DFT results

tetragonal Au₄Nb (space group I4/mmm, tetragonal) / r²SCAN / volume 17.5 Å³ per atom
orthorhombic FeMo₃ (space group Cmmm, orthorhombic) / r²SCAN / volume 14.8 Å³ per atom